{"compound": "CaMgCo₄O₈", "space_group": "Amm2, no. 38", "method": "PET-OMat-S (machine-learned potential)", "remark": "doubtful: the cell and its end members may not have kept one structure", "formation energy referenced to the Cmcm phases of CaCo₂O₄ and MgCo₂O₄ [meV atom⁻¹]": 21.95}